Calculated properties

BaSrV4Mo2O16 (space group C2/m) | DFT-PBEsol (remark: doubtful: the cell and its end members may not have kept one structure) | mixing energy relative to BaV2MoO8 and SrV2MoO8 in the P-3m1 structure: 0.764 meV per atom